β-Ga2O3, carbon substitutional on oxygen, charge -1, spin 1/2, on the O site with 3 Ga at a mean 1.87 Å, about Cs symmetry, nucleus: Ga with 6 O at 1.94 to 2.12 Å, 3.43 Å from the atom with the most spin by r²SCAN on HSE06 geometries (remark: the isotropic part lacks core polarization; in a test radical the isotropic part was over 25% off the all-electron value) => isotropic hf interaction constant a of ⁶⁹Ga -6.47 MHz, ⁶⁹Ga anisotropic hyperfine parameter b (A∥ = a + 2b) 0.33 MHz
wurtzite GaN, indium substitutional on gallium next to a zinc substitutional on gallium, charge 0, spin 1/2, about Cs symmetry, nucleus: Ga with 4 N at 1.91 to 1.95 Å, 3.8 Å from the atom with the most spin, mean of 2 alike by DD-PBE0 on HSE06 geometries (remark: the isotropic part lacks core polarization) => isotropic hf interaction constant a of ⁶⁹Ga -29.6 MHz, ⁶⁹Ga anisotropic hyperfine parameter b (A∥ = a + 2b) -0.67 MHz
zinc-blende GaP, tellurium substitutional on phosphorus next to a gallium vacancy, charge -1, spin 1/2, about Cs symmetry, nucleus: Ga with 4 P at 2.35 to 2.38 Å, 2.35 Å from the atom with the most spin, mean of 2 alike by PBEsol on HSE06 geometries (remark: the isotropic part lacks core polarization) => isotropic hf interaction constant a of ⁶⁹Ga -28.2 MHz, ⁶⁹Ga anisotropic hyperfine parameter b (A∥ = a + 2b) 2.70 MHz
zinc-blende AsGa, carbon substitutional on arsenic next to antisite gallium on the arsenic sublattice, charge 0, spin 1/2, about Cs symmetry, nucleus: Ga with 1 Ga at 2.38 Å and 3 As at 2.45 to 2.47 Å, 2.38 Å from the atom with the most spin by hybrid DFT (HSE06) (remark: probably depends on the cell's size; rough, as it's sensitive to the k-mesh; the isotropic part lacks core polarization) => isotropic hf interaction constant a of ⁶⁹Ga -73.1 MHz, ⁶⁹Ga anisotropic hyperfine parameter b (A∥ = a + 2b) -1.47 MHz